Calculated properties

HSE06+D3 gives HfSe8TiZr2 (space group C2/m, monoclinic) a density of 5.592 g/cm³, a mean distance to the nearest neighbour of 2.609 Å, a lattice constant a of 12.86 Å, a lattice constant b of 7.421 Å, a lattice constant c of 7.750 Å and a β of the conventional cell of 123.3 °.